DFT results

Task: estimate the r²SCAN result for hexagonal Ti3Ni2Au3 [P-62m].
Answer: Ni quadrupolar coupling magnitude 16.0 MHz and highest zero-field quadrupole resonance frequency of the Ni nuclei 8.02 MHz

Task: estimate the r2SCAN+rVV10 result for monoclinic Cs3LaPm2Te6 [C2/m].
Answer: density-of-states mass of conduction electrons 1.3 m0, effective density of states in the conduction band at room temperature 3.5e+19 cm^-3, spacing of the two lowest CBs 0.25 eV, effective mass (holes) 0.65 m0, hole density-of-states effective mass 1.2 m0 and effective density of states for holes at room temperature 3.4e+19 cm^-3

Task: estimate the r²SCAN result for rhombohedral Y3ZrIr8 [R3m].
Answer: Fermi-level density of states 0.47 per eV per atom

Task: estimate the r²SCAN result for monoclinic Ni5Si [C2/m].
Answer: shortest Ni–Ni distance 2.42 Å and nearest-neighbour Ni–Si distance 2.43 Å

Task: estimate the r²SCAN result for Ba2PtSi3 [Fmmm].
Answer: mean Bader charge on barium atoms 1.26 e, mean Bader charge on platinum atoms -1.51 e and mean Bader charge on silicon atoms -0.34 e

Task: estimate the r²SCAN result for hexagonal CaVGe3 [P63/mmc].
Answer: nearest-neighbour V–Ge distance 2.52 Å and nearest-neighbour Ca–Ge distance 3.09 Å

Q: What does r2SCAN+rVV10 shifted to the HSE06 gap give for RbHS3 [P21]?
A: The direct absorption edge (α = 1 μm⁻¹) is 3.01 eV, the computed absorption onset energy minus bandgap is 0.02 eV, the direct absorption edge (α = 10 μm⁻¹) is 3.27 eV, the linear absorption coefficient (direct transitions, 589 nm) is 0.00 per μm and the theoretical maximum power conversion efficiency of a 0.5 μm thick solar cell from direct absorption is 4.3 %.

Q: What does r²SCAN give for tetragonal Cu3Au5 [P4/mmm]?
A: The mean Bader charge on copper atoms is 0.38 e and the mean Bader charge on gold atoms is -0.23 e.

Task: estimate the r²SCAN result for Cr5Ir [Cmmm].
Answer: formation enthalpy -0.02 eV/atom

Task: estimate the r²SCAN result for triclinic BaAu6Al4 [P1].
Answer: nearest-neighbour Au–Al distance 2.48 Å and nearest-neighbour Ba–Au distance 3.41 Å

Task: estimate the r²SCAN result for monoclinic AgCuF3 [P21/c].
Answer: density-of-states mass of conduction electrons 12 m0, effective density of states in the conduction band at room temperature 1.1e+21 cm^-3, E(next same-spin CB) − E(lowest CB) 0.00 eV, effective mass (holes) 8.3 m0, hole density-of-states effective mass 9.8 m0 and effective density of states for holes at room temperature 7.7e+20 cm^-3

Q: What does r²SCAN give for hexagonal Zr3Ti3NiSb2 [P-62m]?
A: The plasma energy is 1.35 eV, the root-mean-square Fermi velocity is 1.58 ×10⁵ m/s, the bulk resistivity × electron mean free path is 50.0 ×10⁻¹⁶ Ω m², the min. plasma freq. is 1.17 eV, the maximum Drude plasma frequency is 1.65 eV and the ρ × λ (best axis) is 29.7 ×10⁻¹⁶ Ω m².

Task: estimate the r²SCAN result for triclinic SrGa2(P2O7)2 [P-1].
Answer: average Bader volume per Sr atom 17.9 Å^3, average Bader volume per Ga atom 6.7 Å^3, average Bader volume per P atom 2.7 Å^3 and average Bader volume per O atom 14.7 Å^3

Q: What does r2SCAN+rVV10 give for monoclinic K2MgHfTe4 [P2/m]?
A: The principal component of the electric field gradient at the magnesium site is 0.71 ×10²¹ V/m², the (Vxx − Vyy)/Vzz at the Mg site is 0.01, the Mg quadrupolar coupling magnitude is 3.42 MHz, the highest zero-field quadrupole resonance frequency of the Mg nuclei is 1.02 MHz, the principal component of the electric field gradient at the hafnium site is -9.51 ×10²¹ V/m² and the (Vxx − Vyy)/Vzz at the Hf site is 0.32.

Q: What does r2SCAN shifted to the HSE06 gap give for Na2LiIrCl6 [R3]?
A: The ordinary refractive index at 589 nm is 1.79 and the refractive index nc at 589 nm is 1.78.

Task: estimate the r²SCAN result for hexagonal Zr3PdAl3Si2 [P-62m].
Answer: compression modulus 141 GPa